DFT results

scalar-relativistic r2SCAN gives the isolated neutral Al–Sr diatomic system (most stable electronic state found) an energy of the highest occupied orbital at an internuclear distance of 0.5 Å of -2.24 eV, an energy of the highest occupied orbital at an internuclear distance of 0.6 Å of -3.99 eV, an energy of the highest occupied orbital at an internuclear distance of 0.7 Å of -3.57 eV, an energy of the highest occupied orbital at an internuclear distance of 0.8 Å of -3.41 eV, an energy of the highest occupied orbital at an internuclear distance of 0.9 Å of -3.38 eV and an energy of the highest occupied orbital at an internuclear distance of 1 Å of -3.59 eV.

ωB97M-V//ωB97X-D3(BJ) gives the gas-phase ion-pair formation e⁻ + AlH2F → AlH2⁺ + F⁻ + e⁻ (remark: not checked against measurements) a thermodynamic energy threshold E_thr at 0 K of 10.46 eV.